tetragonal As3La2NiRh4 (P-4m2); PBEsol+DMFT; largest long-lived d-shell local moment in the paramagnetic state 0.301 μ_B; largest instantaneous d-electron local moment 1.214 μ_B; quasiparticle mass enhancement factor m*/m_b 1.375
Ta10FeCo (I4/mmm); PBEsol+DMFT; largest long-lived d-shell local moment in the paramagnetic state 0.375 μ_B; largest instantaneous d-electron local moment 1.825 μ_B; quasiparticle mass enhancement factor m*/m_b 1.118
tetragonal CaFePdSi2 (I-4m2); PBEsol+DMFT; largest long-lived d-shell local moment in the paramagnetic state 0.420 μ_B; largest instantaneous d-electron local moment 1.782 μ_B; quasiparticle mass enhancement factor m*/m_b 1.364
monoclinic I4MgV (P2/m); PBEsol+DMFT; largest long-lived d-shell local moment in the paramagnetic state 3.020 μ_B; largest instantaneous d-electron local moment 3.110 μ_B
rhombohedral AgAl4Pt2Ru (R-3m); PBEsol+DMFT; largest long-lived d-shell local moment in the paramagnetic state 0.048 μ_B; largest instantaneous d-electron local moment 1.366 μ_B; quasiparticle mass enhancement factor m*/m_b 1.042
hexagonal Fe2Si (P-62m), under 3 GPa pressure; PBEsol+DMFT; largest long-lived d-shell local moment in the paramagnetic state 1.077 μ_B; largest instantaneous d-electron local moment 1.982 μ_B; quasiparticle mass enhancement factor m*/m_b 2.244
tetragonal AsCoPd (P4/nmm); PBEsol+DMFT; largest long-lived d-shell local moment in the paramagnetic state 0.042 μ_B; largest instantaneous d-electron local moment 1.389 μ_B; quasiparticle mass enhancement factor m*/m_b 1.181
MoMnIrGe (F-43m), +2% uniaxial strain along [001]; PBEsol+DMFT; largest long-lived d-shell local moment in the paramagnetic state 2.750 μ_B; largest instantaneous d-electron local moment 3.075 μ_B